Task: estimate the PBEsol ΔSCF on r²SCAN+rVV10 geometries result for a Ta atom (in a molecule with no bond to the surface; bonded to 5 N) of intact adsorbed Ta(NMe2)5 on 2×1-reconstructed Si(100) slab with both atoms of every dimer singly H-terminated (coverage 0.85 × 10¹⁴ cm⁻²) (remark: its lab check passed, but had no case like this; its calibration, in a metal, may not carry over; less sure for a transition metal in a compound).
Answer: E_B(Ta 4f7/2) (adsorbate-free surface E_vac = 0, calibrated to one experimental line) 28.18 eV

Q: What does r²SCAN ΔSCF on r²SCAN+rVV10 geometries give for a surface Ta atom (bonded to 5 N, and to Mo of the adsorbate; 0.5 Å below the adsorbate-free surface's top heavy atom) beside the adsorbed product of the step MoO2Cl2 → MoO2Cl* + Cl* on clean (100) facet of the cubic polymorph of TaN (distorted structure) (coverage 0.65 × 10¹⁴ cm⁻²) (remark: its lab check passed, but had no case like this; the thin slab distorts; the surface is metastable, as it has a lower form; the program warned about the relaxation's electronic state; the slab is probably too thin, so it may be 0.4 eV off; its calibration, in a metal, may not carry over; the product may have lower forms)?
A: The Ta 4f7/2 binding energy (referenced to the Fermi level, calibrated to one measured line) is 23.50 eV.

Q: What does r²SCAN ΔSCF on r²SCAN+rVV10 geometries give for a Ta atom (bonded to 5 F, and to Ni of the surface) of intact adsorbed TaF5 on pristine (010) facet of Pnma NiSi (smallest lattice constant b) (coverage 0.89 × 10¹⁴ cm⁻²) (remark: its lab check passed, but had no case like this; the thin slab distorts; the surface is metastable, as it has a lower form; partly dissociated, with a bond stretched by over 18%; its calibration, in a metal, may not carry over; at best metastable, as a reacted form is lower; less sure for a transition metal in a compound)?
A: The Ta 4f7/2 binding energy (referenced to the Fermi level, calibrated to one measured line) is 26.37 eV.

Task: estimate the PBEsol ΔSCF on r²SCAN+rVV10 geometries result for a surface Ta atom (bonded to 10 Ta, and to F and Mo of the adsorbate; 0.1 Å above the adsorbate-free surface's top heavy atom; one of 2 alike) beside reacted MoF6 (split into F4Mo (on Ta) and 2 × F (on Ta)) on clean Ta(110) (coverage 0.81 × 10¹⁴ cm⁻²) (remark: its lab check passed, but had no case like this; other products may be lower).
Answer: Ta 4f7/2 binding energy (referenced to the Fermi level, calibrated to one measured line) 22.09 eV and Ta 4f7/2 core-level shift with respect to the substrate line 0.53 eV